Simulation summary

formula	space group	case	theory	result	lab value
beta-Fe4Se5	-	-	r2SCAN+rVV10	mass density 5.00 g/cc; atomisation energy per atom 4.09 eV per atom	-
TiZr2O6	Pc	-	r2SCAN	mass density 5.33 g/cc; decomposition energy (negative if stable) 16 meV atom⁻¹; atomisation energy per atom 7.27 eV per atom	-
NiZn3Te5	Cmcm	-	r2SCAN+rVV10	mass density 5.86 g/cc; decomposition energy (negative if stable) 234 meV atom⁻¹; atomisation energy per atom 2.70 eV per atom; total DOS at the Fermi energy 0.31 per eV per atom	-
TiGe	Cmcm	ISPIN = 1	r2SCAN	mass density 6.26 g/cc; atomisation energy per atom 4.91 eV per atom; total DOS at the Fermi energy 0.453 per eV per atom	TiGe (orthorhombic, Pmm2): density 5.86 g/cm³